Within DFT (PBEsol), a Sb-on-Co substitution (SbCo) in L10 CoPt (sublattice concentration 1/16) is found to have a density of states within about 0.4 eV of the Fermi level of 1.129 states/eV per atom, a spin polarisation near the Fermi level of -58.14 % and a largest spin moment on one atom of 1.896 μB. Within HSE06 hybrid DFT, a Se-on-Te substitution (SeTe) (site 1 of 3) in Sn5 Te6 in C2/m (sublattice concentration 1/18) (remark: doubtful: it includes the strain energy of another functional's geometry) is found to have a substitution energy of -0.2 eV. Within MACE-MPA-0 (machine-learned potential), Co1 Ni2 Si6 in C2/m is found to have a volume of 13 Å³/atom. Within r2SCAN+D3(BJ), O2 Sr1 Tl2 in R-3m is found to have a shear modulus (Hill average) of 19.90 GPa, a Young's modulus (Hill average) of 51.09 GPa, an elastic constant C11 of 90.00 GPa, an elastic constant C12 of 39.10 GPa, an elastic constant C13 of 21.49 GPa and an elastic constant C33 of 42.71 GPa.